First-principles data

We ran r²SCAN+rVV10 on the reaction Zn-O + HBr → Zn-Br + H-O of one molecule with one Zn-O bond in amorphous phase of InGaZnO<sub>4</sub> (at one 2.01 Å bond picked as typical, with the attacked Zn bonded to 4 O, and the leaving O to 2 Zn and 2 In at angles of 107°, 118° and 127° to the bond, before the molecule comes) (remark: a learned potential made the glass) and found that its net atomic charge on the attacked Zn (Bader) is 1.27 e and its Bader charge of the leaving oxygen is -1.28 e.

When the reaction Zn-O + HF → Zn-F + H-O of one molecule with one Zn-O bond in amorphous phase of Zn<sub>2</sub>SiO<sub>4</sub> (at one 2.05 Å bond picked as typical, with the attacked Zn bonded to 4 O, and the leaving O to 1 Si and 2 Zn at angles of 104° and 116° to the bond, before the molecule comes) is calculated with r²SCAN+rVV10 (remark: a learned potential made the glass), the net atomic charge on the attacked Zn (Bader) is 1.36 e and the Bader charge of the leaving oxygen is -1.49 e.